Calculations on the reaction O-H* + Ru(tmm)(CO)3 → O-Ru(CO)3(tmm·H)* (Ru(tmm)(CO)3 = tricarbonyl(trimethylenemethane)ruthenium) at a full inhibitor layer of pyridine (bound by pyridine → C5H4N* + H*; 2.0 per nm²), less one molecule per cell, on native oxide of molybdenum, modeled as amorphous MoO<sub>3</sub> with 4.1 OH per nm² (1.46 nm² cell) with HSE06-D3(BJ)//r2SCAN+rVV10 (remark: not checked against measurements; one patch of a glass that a learned potential made) yield a final-state energy with products adsorbed, relative to reactants at infinite separation of -0.54 eV.
With optB88-vdW//r2SCAN+rVV10, we obtain for the reaction RuCpEt(CO)2 → Ru(C5H5)(CO)2* + Et* (RuCpEt(CO)2 = dicarbonyl(cyclopentadienyl)(ethyl)ruthenium) on pristine Co(0001) (0.84 nm² cell) (remark: not checked against measurements; a structure isn't fully relaxed) a reaction energy to the adsorbed products relative to the separated reactants (annealed surface) of -2.67 eV.
Calculations on the reaction Mo(CO)2(NO)* + H2 → Mo(CO)(NO)(H2)* + CO on Cu2O(100) with 5.6 bridging OH per nm² (a model of copper's native oxide), carrying the product of O-H* + Mo(MeCp)(CO)2(NO) → O-Mo(CO)2(NO)* + MeCpH (1.43 nm² cell) with HSE06-D3(BJ)//r2SCAN+rVV10 (remark: not checked against measurements; the reference surface relaxed to a lower form; the surface rearranged as it relaxed) yield a final-state energy with products adsorbed, relative to reactants at infinite separation of 1.08 eV, a ΔE<sub>r</sub> for non-interacting reactants going to non-interacting products of 1.35 eV and a product desorption energy of 0.27 eV.
Calculations on the reaction [C6H5O]* + HfCl4 → Cl* + [C6H5O]HfCl3 at a full inhibitor layer of phenol (bound by phenol → C6H5O* + H*; 1.7 per nm²), less one molecule per cell, on amorphous Si<sub>3</sub>N<sub>4</sub> surface with 4.3 NH<sub>2</sub> nm⁻² and 4.3 NH nm⁻² (1.16 nm² cell) with ωB97M-V//r2SCAN+rVV10 (remark: not checked against measurements; its edge-sharing tetrahedra may be unusually reactive; one patch of a glass that a learned potential made; the slab has a lower form) yield a final-state energy with products adsorbed, relative to reactants at infinite separation of -1.03 eV and a ΔE<sub>r</sub> for non-interacting reactants going to non-interacting products of 0.33 eV.
With ωB97M-V//r2SCAN+rVV10, we obtain for the reaction [C8H17O3P]H* + Hf(NMe2)4 → [C8H17O3P]Hf(NMe2)3* + HNMe2 (Hf(NMe2)4 = tetrakis(dimethylamido)hafnium) at a full inhibitor layer of octylphosphonic acid (bound by OctPO3H2 + OH* → PC8H18O3* + H2O; 4.1 per nm²) on amorphous SiO2 with 4.1 OH per nm² (1.45 nm² cell) (remark: not checked against measurements; a product has no bond to the surface, and might desorb; one patch of a glass that a learned potential made; the slab has a lower form) a final-state energy with products adsorbed, relative to reactants at infinite separation of 0.35 eV.
With optB88-vdW//r2SCAN+rVV10, we obtain for the reaction C2H5* + H2 → C2H6 + H* at a full inhibitor layer of iodoethane (bound by EtI → C2H5* + I*; 2.6 per nm²) on bare Mo(110) (1.54 nm² cell) (remark: r2SCAN+rVV10 missed its lab check on layers' densities and losses) a final-state energy with products adsorbed, relative to reactants at infinite separation of -0.86 eV, a ΔE<sub>r</sub> for non-interacting reactants going to non-interacting products of -0.50 eV and a product desorption energy of 0.36 eV.
With HSE06-D3(BJ)//r2SCAN+rVV10, we obtain for the reaction Mo(CO)2(NO)* + H2 → Mo(CO)(NO)(H2)* + CO (with further changes of bonds, with the co-reactant's H-H bond parted) on hydroxylated monoclinic ZrO2(-111), with 4.5 bridging OH per nm², carrying the product of O-H* + Mo(MeCp)(CO)2(NO) → O-Mo(CO)2(NO)* + MeCpH (1.33 nm² cell) (remark: not checked against measurements; other bonds change too; the reference surface relaxed to a lower form) a ΔE<sub>r</sub> for non-interacting reactants going to non-interacting products of 0.97 eV and a product desorption energy of 0.24 eV.
With r2SCAN+rVV10, we obtain for the reaction SiH3(NSi2H6) → SiH2(NSi2H6)* + H* at a full inhibitor layer of aniline (bound by aniline → C6H6N* + ½ H2; 2.7 per nm²), less one molecule per cell, on bare W(110) (1.48 nm² cell) (remark: not checked against measurements) a final-state energy with products adsorbed, relative to reactants at infinite separation of -4.73 eV.